{"compound": "palladium trichloride", "space_group": "Immm, no. 71", "method": "HSE06", "calculated min. direct gap [eV]": 0.31}
{"compound": "Ir2ZnGa", "space_group": "Fm-3m, no. 225", "method": "PBEsol", "300 K nanowire resistivity for a square cross section 8 nm on a side [uOhm cm]": 15.0}
{"compound": "Sr3Sc2O5Te", "space_group": "P4/mmm, no. 123", "method": "r2SCAN", "clamped-ion permittivity ε∞ computed with the r2SCAN functional": 4.67}
{"compound": "La2Ni2I", "space_group": "P21/m, no. 11", "method": "r2SCAN", "ρ(300 K) for 8 nm × 8 nm wire from r2SCAN [uOhm cm]": 121.7}
{"compound": "K2AgBi", "space_group": "Cmcm", "method": "r2SCAN+rVV10, averaged at 300 K", "direction-averaged hole mass [m_0]": 1.86}
{"compound": "Sr2CuO2Br", "space_group": "R-3m", "method": "optB86b-vdW", "E_form [eV per atom]": -2.2}
{"compound": "K2CuNbS4", "space_group": "C2, no. 5", "method": "r2SCAN", "E_form [eV per atom]": -1.2}
{"compound": "NaTlCl3", "space_group": "R3, no. 146", "method": "r2SCAN+rVV10", "volumetric mass density [g/cc]": 4.13, "cohesive energy (E_coh) [eV per atom]": 2.96}
{"compound": "beta-zirconium nitride iodide", "method": "r2SCAN+rVV10", "energy separation to the next band at the valence band maximum [eV]": 0.00, "minimum CB to CB+1 separation ΔE_min around the CBM [eV]": 1.21, "minimum splitting between the top two valence bands near the VBM [eV]": 0.00, "splitting between the spin-up and spin-down conduction band minima [eV]": 0.00, "splitting between the spin-up and spin-down valence band maxima [eV]": 0.00, "average in-plane electron effective mass [m_0]": 0.57}
{"compound": "LuRhC2", "space_group": "Amm2, no. 38", "method": "r2SCAN+rVV10", "total magnetic moment per atom [μB per atom]": 0.0}
{"compound": "GeSiO4", "space_group": "I-4, no. 82", "method": "r2SCAN", "conduction-band effective mass [m_0]": 0.55}
{"compound": "tellurium dioxide", "space_group": "Fdd2, no. 43", "expt.": "TeO2 (α, P41212): optical gap = 3.75 eV", "method": "an optimally tuned hybrid with spin-orbit coupling", "calculated band gap [eV]": 4.9}